Computed values

The Si-O pair (Si on Ir's site and O off-centre on a vacant Ir site) in Ir (iridium) (Fm-3m) (108-site supercell, 4.26 Å apart, on lattice sites 4.72 Å apart, sharing 1 host neighbour, O beside 3 Ir) was studied in r2SCAN, where its shortest O-Ir distance equals 1.99 Å and its displacement of O off the lattice site equals 1.19 Å.